Computed values

Crystal	Space group	Functional	Electron effective mass m* [m_0]
Cu₂HfS₃	#12	PBEsol	0.79